Compound, Symmetry, Case, Theory, Remark, Result, experimental value
TeS3, Im-3m, "Se substituting for Te, 1 in 8", PET-OMAD-S (machine-learned potential), -, substitution energy E_sub 0.12 eV, -
CuZnSe2, R3m, "(11-20) surface, 5.9 Å film", GGA-PBE, -, surface energy per unit area 0.41 J/m², -
NaSnP (sodium tin phosphide), P63mc, "aluminum substitutional on tin, substituted fraction x = 1/8", r²SCAN, -, substitution energy E_sub 0.23 eV, -
TiSi (titanium silicide), Cmmm, "(010) slab, t_film = 10.3 Å", GGA-PBEsol, -, work function 3.73 eV, -
TaNbP4, Cm, "(010) surface, 4.9 Å film", PET-OMat-S (machine-learned potential), -, surface energy per unit area 1.72 J/m², -
intermetallic AlCu, R-3m, -, GGA-PBEsol, -, mean density of states in a window of roughly ±0.4 eV centred on EF 0.327 states/eV per atom, -
GaAl3SbAs3, Amm2, -, PET-OMat-S (machine-learned potential), -, V/N 25.3 Å³ per atom, -
Zr5SiSb3, P63/mcm, -, GGA-PBE, doubtful: it includes the strain energy of another functional's geometry, ΔHf -0.79 eV atom⁻¹, -
half-Heusler YNiBi, F-43m, -, r²SCAN, -, V/N 22.4 Å³ per atom, -
ordered In0.25Ga0.75As, P-43m, "neutral arsenic vacancy, 32-atom simulation cell, with respect to the elemental phases", r²SCAN+D3(BJ)-ATM, doubtful: it includes the strain energy of another functional's geometry, formation enthalpy 3.35 eV, -
C15 LaRu2, Fd-3m, "platinum substitutional on ruthenium, substituted fraction x = 1/16", BLYP, -, mean density of states in a window of roughly ±0.4 eV centred on EF 1.324 states/eV per atom, -
Pd3B (palladium boride), Pnma, "(001) slab, t_film = 12.1 Å", GGA-PBE, -, calculated electronic band gap 0.00 eV, "bulk Pd3B (Pnma): band gap = 0 eV (metallic, no gap)"
Na4Cu2Ti2S7Cl, P3m1, two solute atoms far from each other, PET-MAD-S 1.6 (machine-learned potential), "doubtful: the cells may differ in a second way, such as a distortion that only some of them made, so their differences needn't come from the stated change", pair interaction energy (negative = attractive) -1.502 eV, -
Cd3Zn2S3Se2, Cm, -, GGA-PBE, -, calculated width of the largest electronic gap close to EF 0.711 eV; calculated occupied-unoccupied gap 0.711 eV, -
CoNiSi2 (cobalt nickel silicide), Pmm2, -, GGA-PBE, -, lattice constant a 2.907 Å; unit cell dimension b 3.320 Å; cell length c 4.747 Å, -
ordered Zr0.5Ti0.5C, Pmmn, "(010) slab, t_film = 4.5 Å", r²SCAN, doubtful: it includes the strain energy of another functional's geometry, surface energy per unit area 1.68 J/m², -
intermetallic Mg3Sn, -, "(0001) film, thickness ≈ 10 Å, Zn substituted for the outermost Mg", DFT-LDA, -, work function 4.52 eV, -
VNbO4, F222, -, GGA-PBEsol, -, net magnetization 0.31 Bohr magnetons per atom, -
TiNbO4, Cmmm, "(010) surface, 3.4 Å film", GGA-PBE, -, mean density of states in a window of roughly ±0.2 eV centred on EF 0.505 states/eV per atom, -
Al5P3As2, R3m, "Sn substituting for As (site 1 of 2), 1 in 8", DFT-LDA, "doubtful: the moment doesn't fit the electron count, so bands are partly filled on this k-mesh", M_tot per cell 0.555 μB; maximum site-projected spin moment 0.234 μB, -
Mg2Pb2SSe3, P1, "neutral S vacancy (next to 2 Mg and 4 Pb), 32-atom cell", HSE06@PBE, -, calculated width of the largest electronic gap close to EF 0.925 eV; calculated occupied-unoccupied gap 0.925 eV, -
FeSb2 (iron antimonide), Pnnm, "(001) slab, t_film = 7.8 Å", GGA-PBE, doubtful, mean density of states in a window of roughly ±0.2 eV centred on EF 0.843 states/eV per atom, -
HfPdSi (hafnium palladium silicide), -, "(001) film, thickness ≈ 11 Å, Pb substituted for the outermost Si", GGA-PBEsol, -, average nearest-neighbor distance 2.564 Å; thickness d from the bottommost to the topmost atom 10.87 Å; distance from a substituted site to the nearest host atom in the film 2.728 Å, -
NbMoReS6, Cm, -, PET-MAD-S 1.6+D3(BJ) (machine-learned potential), -, bulk modulus B 52 GPa, -